Calculated properties

niobium silicide (NbSi2) [P6222, no. 180], O in an interstitial position, lowest-energy site, O coordinated by 2 Si, O from H2O with H2 released by RPBE on rescaled r2SCAN geometries (remark: not checked against measurements) -> solution energy (without zero-point energy) 2.51 eV, solution energy (with zero-point energy from r2SCAN) 2.30 eV